DFT results

1. BaNiSe2 (R-3m), +2% biaxial strain parallel to (0001): PBEsol magnetic moment 0.0 μB/atom
2. wurtzite CuI (P63mc): PBE (remark: doubtful) static dielectric constant 8 [lab value: CuI (F-43m): static permittivity 6.5]
3. LaN3O6 (R3m), biaxially strained by -3.6% in the (0001) plane, cell otherwise fixed: PBEsol (remark: doubtful) conduction-band effective mass 5.96 m_e
4. Ba2HfPbO6 (P4/mmm): PBEsol (remark: doubtful: it includes the strain energy of another functional's geometry) formation enthalpy -2.6 eV per atom
5. MoS2, sheet, +2% uniaxial strain along a shortest lattice vector, other dimensions held: PBE EA 4.4 eV
6. SiC (P63/mmc), +2% uniaxial strain along [11-20], other dimensions held: PW91 density of states within about 0.2 eV of the Fermi energy 0.109 states/eV per atom
7. SnCd3Zn3Se7 (R3m): PET-OMAD-S (machine-learned potential) formation enthalpy -0.5 eV per atom
8. ScCdInO4 (R3m): r²SCAN conduction-band effective mass 0.28 m_e
9. HfWTi2O8 (Cmm2): PBEsol+U magnetic moment 0.2 μB/atom
10. PdCuSn2 (Pnnm): PBEsol mass density 8.886 g cm⁻³, ⟨d_NN⟩ 2.654 Å, unit cell dimension a 5.261 Å, unit-cell edge length b 7.049 Å, c 4.106 Å, average distance from the Pd site to its 8 nearest neighbors 2.689 Å
11. In2TeSe, nanosheet, ε_biax = +1.5% in plane: PET-OMat-S (machine-learned potential) frequency of the lowest Γ-point optical mode (negative values denote imaginary frequencies) 33.78 cm⁻¹
12. Si5GeN8 (Pm): r²SCAN formation enthalpy -1.1 eV per atom